1. perovskite (CaTiO$_{3}$)_8 cell with 1 Ca missing and Nb occupying 2 of the Ti positions, lowest arrangement found, stress-free, space group P1: DFT (PBEsol) (remark: not checked against measurements) softest optical mode frequency at Γ (39 atoms per cell, LO-TO splitting not included) 86 cm-1, max. optical phonon freq. at Γ (39-atom cell, no NAC) 838 cm-1
2. perovskite-phase SrTiO$_{3}$ with Hf occupying 1 of the Ti sites in 4 formula units, (001) film at -1% biaxial strain, space group P1: DFT (PBEsol) (remark: not checked against measurements; functionals give different space groups; for one orientation of the dopants) softest optical mode frequency at Γ (20 atoms per cell, LO-TO splitting not included) 28 cm-1, max. optical phonon freq. at Γ (20-atom cell, no NAC) 832 cm-1
3. CaZrO$_{3}$ (perovskite), (111) film at -2% biaxial strain, space group P21/c: DFT (PBEsol) (remark: not checked against measurements) softest optical mode frequency at Γ (20 atoms per cell, LO-TO splitting not included) 92 cm-1, max. optical phonon freq. at Γ (20-atom cell, no NAC) 773 cm-1
4. rock-salt MgO supercell with 2 of its 16 Mg atoms replaced by Be, one quasi-random cell, (001) film at +2% biaxial strain, space group P1: DFT (PBEsol) (remark: not checked against measurements) softest optical mode frequency at Γ (32 atoms per cell, LO-TO splitting not included) 183 cm-1, max. optical phonon freq. at Γ (32-atom cell, no NAC) 858 cm-1
5. Al-doped rutile TiO$_{2}$ with 2 Al replacing Ti and 1 O vacancy per 16 formula units, lowest arrangement found, (001) film at -2% biaxial strain, space group Cm: DFT (PBEsol) (remark: not checked against measurements; the rutile cell can't hold a distortion that may lower it) softest optical mode frequency at Γ (47 atoms per cell, LO-TO splitting not included) 25 cm-1, max. optical phonon freq. at Γ (47-atom cell, no NAC) 900 cm-1
6. rutile TiO2, (001) film strained 50% of the way to the lattice of WO2, space group I-4: DFT (PBEsol) (remark: not checked against measurements) softest optical mode frequency at Γ (24 atoms per cell, LO-TO splitting not included) 49 cm-1, max. optical phonon freq. at Γ (24-atom cell, no NAC) 765 cm-1
7. perovskite BiScO3, stress-free, space group R3c: DFT (PBEsol) (remark: not checked against measurements) softest optical mode frequency at Γ (20 atoms per cell, LO-TO splitting not included) 59 cm-1, max. optical phonon freq. at Γ (20-atom cell, no NAC) 649 cm-1
8. rocksalt MgO, (111) film at 0% biaxial strain, space group Fm-3m: DFT (PBEsol) (remark: not checked against measurements) softest optical mode frequency at Γ (16 atoms per cell, LO-TO splitting not included) 273 cm-1, max. optical phonon freq. at Γ (16-atom cell, no NAC) 560 cm-1
9. rutile-phase TiO$_{2}$ with 1 substitutional Sn on the Ti sublattice per 8-formula-unit supercell, (001) film at -2% biaxial strain, space group C2/m: DFT (PBEsol) (remark: not checked against measurements; functionals give different space groups) softest optical mode frequency at Γ (24 atoms per cell, LO-TO splitting not included) 34 cm-1, max. optical phonon freq. at Γ (24-atom cell, no NAC) 821 cm-1
10. anatase-phase TiO$_{2}$ in which 2 Ga and 2 Sb replace Ti atoms in a cell of 8 formula units, lowest arrangement found, stress-free, space group P2: DFT (PBEsol) (remark: not checked against measurements) softest optical mode frequency at Γ (24 atoms per cell, LO-TO splitting not included) 66 cm-1, max. optical phonon freq. at Γ (24-atom cell, no NAC) 810 cm-1
11. Ga/Cl co-substituted rutile TiO$_{2}$ (1 Ti-site Ga and 1 O-site Cl per 8 f.u.), lowest arrangement found, stress-free, space group Cm: DFT (PBEsol) (remark: not checked against measurements) softest optical mode frequency at Γ (24 atoms per cell, LO-TO splitting not included) 46 cm-1, max. optical phonon freq. at Γ (24-atom cell, no NAC) 783 cm-1
12. KNbO$_{3}$ (perovskite), (001) film at -2% biaxial strain, space group P4mm: DFT (PBEsol) (remark: not checked against measurements) softest optical mode frequency at Γ (20 atoms per cell, LO-TO splitting not included) 78 cm-1, max. optical phonon freq. at Γ (20-atom cell, no NAC) 908 cm-1
13. Ca$_{2}$SnO$_{4}$ (Ruddlesden-Popper), stress-free, space group Pbca: DFT (PBEsol) (remark: not checked against measurements) softest optical mode frequency at Γ (28 atoms per cell, LO-TO splitting not included) 74 cm-1, max. optical phonon freq. at Γ (28-atom cell, no NAC) 653 cm-1